Formula	Space group	System	Method	Remark	Result
BaAu$_2$	P6/mmm, #191	-0.5% biaxial strain in the (10-10) plane	DFT (PBEsol)	-	N(E) within ~0.2 eV of E$_F$ 0.337 states/eV per atom; average electron speed at the Fermi level 6.102 10⁵ m/s; Drude plasma energy ħω_p averaged over directions 4.238 eV; product of resistivity and electron mean free path, averaged over directions 22.33 10⁻¹⁶ Ω m²; strain energy E$_s$ 0.214 meV/atom; avg. in-plane stress (+ = tension) -0.264 GPa
Mo$_3$Al	Pm-3m, #221	-	DFT-LDA	-	N(E) within ~0.2 eV of E$_F$ 0.796 states/eV per atom; average electron speed at the Fermi level 4.432 10⁵ m/s
hcp scandium	-	at 3 GPa	DFT (PBEsol)	-	N(E) within ~0.2 eV of E$_F$ 1.855 states/eV per atom; average electron speed at the Fermi level 2.451 10⁵ m/s; Drude plasma energy ħω_p averaged over directions 4.144 eV; unscreened plasma energy in the basal plane 3.367 eV; intraband plasma energy for polarisation parallel to the c axis 5.369 eV; product of resistivity and electron mean free path, averaged over directions 8.306 10⁻¹⁶ Ω m²
LiGa	Fd-3m	-1% biaxial strain in the (001) plane	vdW-DF2	doubtful	N(E) within ~0.2 eV of E$_F$ 0.179 states/eV per atom
cubic tantalum monocarbide	-	at 8 GPa	DFT (PBE)	-	N(E) within ~0.2 eV of E$_F$ 0.300 states/eV per atom; average electron speed at the Fermi level 9.897 10⁵ m/s
VNbC	P3m1, #156	on the lattice of TaNbC	DFT-LDA	-	N(E) within ~0.2 eV of E$_F$ 0.711 states/eV per atom
A15 Zr$_3$Sn	-	-	r2SCAN meta-GGA	-	N(E) within ~0.2 eV of E$_F$ 1.315 states/eV per atom
δ-Pd$_2$Al$_3$	P-3m1, #164	-	rev-vdW-DF2	-	N(E) within ~0.2 eV of E$_F$ 0.235 states/eV per atom
fcc niobium dihydride	-	-	DFT (PBE)	-	N(E) within ~0.2 eV of E$_F$ 0.335 states/eV per atom; average electron speed at the Fermi level 5.381 10⁵ m/s
Ti2AlN	P63/mmc	-2.4% biaxial strain in the (0001) plane	r2SCAN meta-GGA	-	N(E) within ~0.2 eV of E$_F$ 0.434 states/eV per atom; strain energy E$_s$ 17.71 meV/atom; avg. in-plane stress (+ = tension) -9.527 GPa
NaCl-type lanthanum monophosphide	-	-	DFT-LDA	-	N(E) within ~0.2 eV of E$_F$ 0.120 states/eV per atom
alpha-elemental tin	Fd-3m, #227	+1.2% biaxial strain in the (111) plane	DFT (PBE)	-	N(E) within ~0.2 eV of E$_F$ 0.092 states/eV per atom; strain energy E$_s$ 1.796 meV/atom; avg. in-plane stress (+ = tension) 0.826 GPa
CaZn2Sb2	P-3m1	-1.5% biaxial strain in the (0001) plane, other dimensions held	optB86b-vdW	-	N(E) within ~0.2 eV of E$_F$ 0.035 states/eV per atom; strain energy E$_s$ 4.330 meV/atom; avg. in-plane stress (+ = tension) -1.920 GPa
niobium indium carbide MAX phase	P6$_3$/mmc, #194	-	r2SCAN meta-GGA	-	N(E) within ~0.2 eV of E$_F$ 0.430 states/eV per atom
Ta$_2$TiCN$_2$	P-6m2, #187	-	r2SCAN meta-GGA	-	N(E) within ~0.2 eV of E$_F$ 0.689 states/eV per atom; Drude plasma energy ħω_p averaged over directions 4.433 eV; unscreened plasma energy in the basal plane 4.869 eV; intraband plasma energy for polarisation parallel to the c axis 3.398 eV; product of resistivity and electron mean free path, averaged over directions 8.922 10⁻¹⁶ Ω m²; in-plane ρλ product 7.554 10⁻¹⁶ Ω m²
Zr$_4$Al$_2$CN	P-3m1, #164	on the lattice of Ti4Al2CN	WC	-	N(E) within ~0.2 eV of E$_F$ 0.482 states/eV per atom